Relaxed structures from a DFT study of interstitial B at the C core of the 90° Shockley partial in SiC (F-43m)

They can include metastable forms and reference structures, such as a clean host or a free molecule. Learned potentials proposed many of the starting structures, and made any amorphous part.

The defect in the perfect supercell (BC288Si288, charge +1), relaxed in r2SCAN:
577
Lattice="16.0065 -15.0911 0 16.0065 15.0911 0 0 0 12.3218" pbc="T T T"
C 16.006 -13.205 0.002
Si 17.785 -12.575 0
C 12.449 -10.689 0.002
Si 14.227 -10.059 0
C 8.893 -8.174 0.002
C 14.227 -8.174 -0.001
Si 10.672 -7.545 0.001
C 10.671 -5.659 0
Si 7.116 -5.03 0.001
C 7.114 -3.144 0.001
C 23.117 -3.142 -0.001
C 28.457 -3.124 0.002
Si 3.561 -2.515 0.002
Si 8.894 -2.516 -0.001
C 3.556 -0.63 0.001
C 19.563 -0.629 -0.001
C 24.898 -0.625 0.003
C 30.235 -0.626 0.004
Si 0.004 0.004 0.001
Si 5.336 -0.001 -0.001
Si 21.338 0.003 0
Si 26.675 0.008 0.003
C 21.342 1.886 0.001
C 26.677 1.887 0.004
Si 12.449 2.508 -0.001
Si 17.788 2.512 -0.001
Si 23.12 2.517 0.002
Si 28.456 2.519 0.003
C 12.449 4.421 -0.001
C 17.788 4.4 0
C 23.121 4.401 0.003
Si 19.569 5.028 0.002
Si 24.9 5.032 0.003
C 19.566 6.916 0.002
Si 21.347 7.545 0.003
C 15.986 9.425 0.008
C 21.342 9.431 0.003
Si 17.791 10.064 0.007
C 17.781 11.945 0.004
C 10.736 9.385 0.114
Si 15.118 -12.573 1.542
C 15.117 -10.689 1.541
C 20.451 -10.69 1.537
Si 11.56 -10.059 1.542
Si 16.894 -10.06 1.539
C 11.56 -8.174 1.541
C 16.895 -8.174 1.538
C 22.228 -8.174 1.535
Si 23.99 -7.551 1.535
Si 8.006 -7.545 1.542
Si 13.338 -7.545 1.54
Si 18.67 -7.545 1.537
C 8.004 -5.659 1.541
C 13.339 -5.659 1.539
C 18.672 -5.659 1.536
C 23.986 -5.661 1.537
Si 9.783 -5.031 1.54
Si 15.116 -5.03 1.538
Si 20.443 -5.027 1.536
Si 25.681 -4.955 1.54
C 4.446 -3.144 1.542
C 9.782 -3.143 1.539
C 15.117 -3.143 1.538
C 20.45 -3.143 1.538
C 25.783 -3.122 1.543
Si 6.228 -2.515 1.541
Si 11.561 -2.517 1.538
Si 16.894 -2.516 1.537
Si 22.221 -2.508 1.54
Si 27.566 -2.495 1.545
C 0.884 -0.634 1.543
C 6.226 -0.627 1.54
C 11.561 -0.627 1.537
C 16.896 -0.629 1.538
C 22.23 -0.627 1.541
C 27.565 -0.626 1.545
Si 2.669 -0.001 1.542
Si 8.005 -0.001 1.538
Si 13.339 -0.004 1.537
Si 18.674 0 1.539
Si 24.004 0.007 1.543
Si 29.347 0.008 1.544
C 2.666 1.884 1.54
C 8.006 1.894 1.537
C 13.34 1.89 1.537
C 18.675 1.886 1.54
C 24.009 1.888 1.543
C 29.345 1.887 1.543
Si 4.444 2.513 1.538
Si 9.786 2.51 1.536
Si 15.123 2.507 1.538
Si 20.454 2.515 1.542
Si 25.787 2.519 1.544
C 9.787 4.425 1.535
C 15.122 4.399 1.539
C 20.454 4.401 1.542
C 25.788 4.402 1.543
Si 6.218 5.026 1.536
Si 11.562 5.001 1.535
Si 16.907 5.023 1.541
Si 22.234 5.031 1.543
C 16.9 6.914 1.542
C 22.233 6.916 1.543
C 11.561 7.061 1.538
Si 13.445 7.471 1.541
Si 18.686 7.543 1.543
B 11.56 8.8 1.539
C 13.204 9.383 1.543
C 18.672 9.43 1.543
Si 15.149 10.069 1.547
Si 20.458 10.061 1.543
C 15.098 11.935 1.545
Si 16.902 12.574 1.544
C 10.737 9.386 2.966
C 16.006 -13.204 3.082
Si 17.785 -12.575 3.08
C 12.449 -10.689 3.082
C 17.784 -10.689 3.079
Si 14.227 -10.059 3.081
Si 19.56 -10.061 3.078
C 8.893 -8.174 3.082
C 14.228 -8.174 3.08
C 19.562 -8.174 3.076
Si 10.672 -7.545 3.081
Si 16.005 -7.545 3.079
Si 21.333 -7.546 3.077
C 10.671 -5.659 3.08
C 16.006 -5.659 3.078
C 21.337 -5.659 3.077
Si 7.117 -5.03 3.082
Si 12.45 -5.031 3.079
Si 17.781 -5.03 3.078
Si 23.098 -5.021 3.084
C 7.115 -3.143 3.081
C 12.45 -3.143 3.078
C 17.784 -3.144 3.078
C 23.117 -3.141 3.08
C 28.458 -3.122 3.088
Si 3.561 -2.514 3.083
Si 8.894 -2.516 3.079
Si 14.227 -2.516 3.078
Si 19.559 -2.513 3.079
Si 24.882 -2.496 3.09
C 3.556 -0.63 3.081
C 8.893 -0.626 3.078
C 14.228 -0.627 3.077
C 19.563 -0.628 3.08
C 24.898 -0.624 3.085
C 30.235 -0.625 3.085
Si 0.004 0.005 3.085
Si 5.336 -0.001 3.08
Si 10.671 -0.003 3.078
Si 16.008 -0.003 3.079
Si 21.339 0.003 3.082
Si 26.675 0.009 3.087
C 5.335 1.886 3.078
C 10.672 1.892 3.076
C 16.008 1.886 3.079
C 21.342 1.887 3.082
C 26.677 1.888 3.084
Si 7.111 2.51 3.079
Si 12.449 2.51 3.074
Si 17.788 2.512 3.08
Si 23.12 2.518 3.084
Si 28.456 2.52 3.084
C 7.111 4.401 3.076
C 12.449 4.425 3.073
C 17.788 4.401 3.082
C 23.121 4.402 3.083
Si 8.88 5.012 3.084
Si 14.244 5.012 3.084
Si 19.569 5.029 3.083
Si 24.9 5.032 3.083
C 8.873 6.91 3.078
C 14.244 6.908 3.096
C 19.566 6.916 3.084
Si 16.033 7.539 3.088
Si 21.347 7.545 3.083
C 15.99 9.426 3.082
C 21.342 9.432 3.083
Si 17.793 10.064 3.081
C 17.782 11.945 3.083
Si 14.241 12.594 3.093
Si 10.619 7.474 3.166
Si 12.502 10.136 3.172
Si 15.118 -12.573 4.623
C 15.117 -10.689 4.621
C 20.452 -10.689 4.618
Si 11.56 -10.059 4.623
Si 16.895 -10.06 4.62
C 11.56 -8.174 4.622
C 16.895 -8.174 4.618
C 22.227 -8.174 4.616
Si 23.992 -7.551 4.63
Si 8.006 -7.545 4.623
Si 13.338 -7.545 4.62
Si 18.67 -7.545 4.618
C 8.004 -5.659 4.622
C 13.339 -5.659 4.619
C 18.674 -5.659 4.618
C 24.025 -5.663 4.602
Si 9.783 -5.03 4.621
Si 15.116 -5.03 4.618
Si 20.446 -5.027 4.619
Si 25.775 -5.017 4.642
C 25.797 -3.152 4.609
C 4.446 -3.144 4.622
C 9.782 -3.143 4.62
C 15.117 -3.143 4.618
C 20.451 -3.143 4.619
Si 6.227 -2.516 4.621
Si 11.56 -2.516 4.619
Si 16.894 -2.516 4.618
Si 22.223 -2.509 4.623
Si 27.567 -2.495 4.638
C 0.89 -0.628 4.624
C 6.225 -0.629 4.62
C 11.56 -0.627 4.617
C 16.896 -0.629 4.619
C 22.23 -0.628 4.622
C 27.566 -0.624 4.626
Si 2.671 0.001 4.622
Si 8.003 -0.003 4.62
Si 13.338 -0.001 4.616
Si 18.673 0 4.62
Si 24.005 0.006 4.626
Si 29.348 0.008 4.628
C 2.668 1.887 4.62
C 8.003 1.887 4.618
C 13.338 1.894 4.615
C 18.675 1.886 4.621
C 24.01 1.887 4.625
C 29.345 1.888 4.624
Si 4.446 2.514 4.62
Si 9.78 2.507 4.62
Si 15.122 2.509 4.62
Si 20.454 2.515 4.623
Si 25.788 2.519 4.625
C 9.781 4.402 4.618
C 15.121 4.4 4.622
C 20.454 4.401 4.623
C 25.788 4.402 4.623
Si 6.219 5.027 4.619
Si 11.559 5.011 4.63
Si 16.905 5.026 4.623
Si 22.234 5.031 4.624
C 11.569 6.91 4.635
C 16.902 6.916 4.626
C 22.233 6.917 4.624
Si 13.351 7.54 4.634
Si 18.684 7.544 4.625
C 13.352 9.43 4.641
C 18.671 9.431 4.622
Si 15.137 10.069 4.637
Si 20.457 10.062 4.622
C 15.12 11.949 4.626
Si 16.904 12.582 4.627
C 10.68 9.427 6.146
C 16.007 -13.204 6.162
Si 17.785 -12.574 6.161
C 12.449 -10.689 6.163
C 17.785 -10.689 6.159
Si 14.228 -10.059 6.161
Si 19.56 -10.061 6.158
C 8.893 -8.174 6.163
C 14.228 -8.174 6.16
C 19.562 -8.174 6.157
Si 10.672 -7.545 6.162
Si 16.005 -7.545 6.159
Si 21.335 -7.546 6.159
C 10.671 -5.659 6.161
C 16.006 -5.658 6.159
C 21.348 -5.659 6.153
Si 7.116 -5.03 6.162
Si 12.449 -5.031 6.16
Si 17.783 -5.029 6.158
Si 23.119 -5.026 6.161
C 7.114 -3.144 6.161
C 12.449 -3.143 6.159
C 17.785 -3.144 6.158
C 23.123 -3.145 6.158
C 28.458 -3.142 6.166
Si 3.562 -2.514 6.163
Si 8.893 -2.517 6.16
Si 14.227 -2.516 6.158
Si 19.56 -2.514 6.16
Si 24.894 -2.514 6.166
C 3.558 -0.628 6.162
C 8.893 -0.629 6.159
C 14.227 -0.627 6.157
C 19.563 -0.629 6.16
C 24.901 -0.634 6.162
C 30.235 -0.627 6.165
Si 0.003 0.004 6.164
Si 5.337 -0.001 6.161
Si 10.671 -0.004 6.159
Si 16.006 -0.002 6.159
Si 21.339 0.002 6.163
Si 26.676 0.008 6.167
C 5.335 1.887 6.159
C 10.671 1.886 6.157
C 16.007 1.886 6.159
C 21.343 1.886 6.163
C 26.677 1.888 6.165
Si 7.112 2.511 6.159
Si 12.45 2.508 6.159
Si 17.787 2.513 6.161
Si 23.12 2.516 6.165
Si 28.456 2.519 6.164
C 7.113 4.401 6.157
C 12.453 4.4 6.16
C 17.787 4.401 6.162
C 23.121 4.401 6.165
Si 8.887 5.023 6.161
Si 14.234 5.024 6.162
Si 19.568 5.03 6.163
Si 24.9 5.032 6.164
C 8.892 6.915 6.157
C 14.232 6.916 6.162
C 19.566 6.917 6.164
Si 10.664 7.539 6.174
Si 16.016 7.544 6.165
Si 21.346 7.546 6.164
C 16.012 9.431 6.167
C 21.342 9.432 6.163
Si 12.455 10.071 6.178
Si 17.795 10.063 6.167
C 17.787 11.947 6.165
Si 14.234 12.585 6.169
Si 15.118 -12.573 7.703
C 15.117 -10.689 7.701
C 20.452 -10.689 7.698
Si 11.56 -10.059 7.703
Si 16.894 -10.06 7.7
C 11.56 -8.174 7.702
C 16.895 -8.174 7.699
C 22.229 -8.175 7.696
Si 8.005 -7.545 7.703
Si 13.338 -7.545 7.7
Si 18.671 -7.545 7.698
Si 24.001 -7.549 7.697
C 8.002 -5.659 7.703
C 13.338 -5.659 7.7
C 18.677 -5.659 7.697
C 24.013 -5.661 7.698
Si 9.782 -5.031 7.701
Si 15.116 -5.03 7.698
Si 20.452 -5.028 7.697
Si 25.779 -5.024 7.701
C 4.447 -3.144 7.703
C 9.781 -3.144 7.7
C 15.116 -3.142 7.698
C 20.454 -3.144 7.699
C 25.792 -3.147 7.704
Si 6.227 -2.516 7.702
Si 11.56 -2.517 7.699
Si 16.893 -2.516 7.698
Si 22.227 -2.513 7.701
Si 27.568 -2.505 7.705
C 0.89 -0.628 7.704
C 6.225 -0.629 7.701
C 11.56 -0.629 7.698
C 16.895 -0.629 7.699
C 22.232 -0.63 7.702
C 27.567 -0.627 7.705
Si 2.67 0.002 7.702
Si 8.003 -0.003 7.699
Si 13.339 -0.004 7.698
Si 18.673 0 7.7
Si 24.008 -0.001 7.704
Si 29.346 0.006 7.705
C 2.667 1.887 7.701
C 8.003 1.886 7.698
C 13.34 1.885 7.698
C 18.675 1.886 7.701
C 24.011 1.883 7.704
C 29.345 1.888 7.704
Si 4.445 2.514 7.699
Si 9.78 2.509 7.698
Si 15.12 2.51 7.699
Si 20.453 2.515 7.703
Si 25.788 2.518 7.705
C 9.782 4.4 7.697
C 15.119 4.401 7.7
C 20.454 4.401 7.703
C 25.788 4.402 7.704
Si 6.22 5.028 7.697
Si 11.559 5.021 7.698
Si 16.901 5.027 7.702
Si 22.233 5.031 7.704
C 11.563 6.915 7.699
C 16.898 6.916 7.704
C 22.232 6.917 7.704
Si 13.343 7.543 7.701
Si 18.681 7.545 7.704
C 13.342 9.43 7.704
C 18.677 9.431 7.705
Si 15.126 10.066 7.705
Si 20.458 10.061 7.704
C 15.119 11.948 7.705
Si 16.902 12.579 7.704
C 16.006 -13.204 9.243
Si 17.785 -12.575 9.241
C 12.449 -10.689 9.243
C 17.784 -10.689 9.24
Si 14.227 -10.059 9.242
Si 19.56 -10.061 9.238
C 8.893 -8.174 9.243
C 14.228 -8.174 9.241
C 19.561 -8.174 9.237
Si 10.672 -7.545 9.242
Si 16.005 -7.545 9.239
Si 21.334 -7.546 9.234
C 10.671 -5.659 9.241
C 16.006 -5.658 9.238
C 21.346 -5.66 9.24
Si 7.115 -5.031 9.243
Si 12.449 -5.031 9.24
Si 17.783 -5.03 9.237
Si 23.117 -5.026 9.236
C 7.114 -3.144 9.242
C 12.449 -3.143 9.239
C 17.785 -3.144 9.238
C 23.122 -3.146 9.243
C 28.457 -3.143 9.245
Si 3.561 -2.514 9.243
Si 8.893 -2.517 9.241
Si 14.227 -2.516 9.239
Si 19.56 -2.514 9.238
Si 24.894 -2.516 9.241
C 3.557 -0.629 9.242
C 8.892 -0.629 9.239
C 14.227 -0.627 9.239
C 19.563 -0.629 9.24
C 24.901 -0.635 9.248
C 30.235 -0.628 9.245
Si 0.003 0.004 9.243
Si 5.336 -0.001 9.24
Si 10.671 -0.005 9.238
Si 16.006 -0.003 9.239
Si 21.339 0.002 9.241
Si 26.676 0.006 9.243
C 5.335 1.886 9.239
C 10.671 1.885 9.237
C 16.007 1.885 9.239
C 21.342 1.886 9.242
C 26.677 1.887 9.245
Si 7.112 2.511 9.238
Si 12.45 2.506 9.236
Si 17.787 2.512 9.241
Si 23.12 2.516 9.243
Si 28.456 2.519 9.244
C 7.112 4.401 9.237
C 12.452 4.398 9.236
C 17.787 4.4 9.242
C 23.121 4.401 9.244
Si 8.886 5.022 9.233
Si 14.232 5.022 9.238
Si 19.567 5.029 9.243
Si 24.9 5.032 9.244
C 8.89 6.915 9.236
C 14.23 6.914 9.241
C 19.565 6.916 9.244
Si 10.663 7.537 9.224
Si 16.015 7.543 9.241
Si 21.346 7.545 9.244
C 16.01 9.43 9.243
C 21.341 9.432 9.245
Si 12.454 10.07 9.228
Si 17.793 10.063 9.243
C 17.786 11.947 9.244
Si 14.233 12.584 9.241
C 10.679 9.426 9.255
Si 15.118 -12.573 10.783
C 15.117 -10.69 10.782
C 20.451 -10.69 10.778
Si 11.56 -10.059 10.783
Si 16.894 -10.06 10.78
C 11.56 -8.174 10.782
C 16.895 -8.174 10.779
C 22.225 -8.175 10.776
Si 23.99 -7.552 10.763
Si 8.005 -7.545 10.784
Si 13.338 -7.545 10.781
Si 18.669 -7.545 10.777
C 8.003 -5.659 10.783
C 13.339 -5.659 10.78
C 18.673 -5.659 10.777
C 24.02 -5.665 10.793
Si 9.783 -5.031 10.782
Si 15.116 -5.03 10.779
Si 20.445 -5.028 10.775
Si 25.771 -5.022 10.76
C 25.797 -3.157 10.8
C 4.445 -3.145 10.784
C 9.782 -3.143 10.781
C 15.117 -3.144 10.779
C 20.451 -3.144 10.779
Si 6.226 -2.516 10.782
Si 11.56 -2.517 10.78
Si 16.894 -2.516 10.778
Si 22.222 -2.51 10.778
Si 27.566 -2.497 10.772
C 0.889 -0.629 10.784
C 6.224 -0.629 10.781
C 11.56 -0.628 10.779
C 16.896 -0.629 10.779
C 22.23 -0.628 10.782
C 27.566 -0.626 10.786
Si 2.67 0.001 10.782
Si 8.003 -0.004 10.779
Si 13.338 -0.003 10.78
Si 18.673 -0.001 10.78
Si 24.005 0.005 10.783
Si 29.348 0.007 10.783
C 2.667 1.886 10.781
C 8.002 1.886 10.778
C 13.338 1.891 10.781
C 18.675 1.886 10.781
C 24.01 1.886 10.784
C 29.345 1.887 10.785
Si 4.445 2.514 10.779
Si 9.779 2.506 10.775
Si 15.121 2.507 10.778
Si 20.454 2.515 10.783
Si 25.787 2.519 10.784
C 9.78 4.4 10.776
C 15.12 4.397 10.778
C 20.454 4.401 10.783
C 25.788 4.402 10.784
Si 6.218 5.026 10.774
Si 11.558 5.009 10.765
Si 16.904 5.024 10.781
Si 22.234 5.03 10.784
C 11.567 6.906 10.761
C 16.9 6.914 10.781
C 22.232 6.916 10.784
Si 13.349 7.537 10.77
Si 18.683 7.543 10.783
C 13.349 9.426 10.767
C 18.668 9.43 10.788
Si 15.135 10.068 10.773
Si 20.455 10.061 10.786
C 15.118 11.947 10.784
Si 16.903 12.581 10.782
Si 10.617 7.472 12.23
Si 12.499 10.133 12.236
C 17.784 -10.69 12.32
Si 19.559 -10.062 12.318
C 19.561 -8.174 12.318
Si 16.004 -7.545 12.32
Si 21.332 -7.546 12.315
C 16.006 -5.659 12.319
C 21.336 -5.659 12.316
Si 12.449 -5.031 12.32
Si 17.781 -5.03 12.318
Si 23.096 -5.021 12.312
C 12.45 -3.143 12.32
C 17.784 -3.144 12.319
Si 14.227 -2.517 12.319
Si 19.558 -2.514 12.319
Si 24.882 -2.497 12.318
C 8.893 -0.627 12.32
C 14.228 -0.628 12.319
Si 10.671 -0.004 12.319
Si 16.007 -0.004 12.319
C 5.335 1.886 12.32
C 10.671 1.891 12.318
C 16.008 1.885 12.32
Si 7.111 2.51 12.317
C 7.11 4.4 12.317
Si 8.879 5.012 12.309
Si 14.244 5.01 12.316
C 8.871 6.908 12.313
C 14.242 6.906 12.308
Si 16.03 7.537 12.319
Si 14.242 12.594 12.319
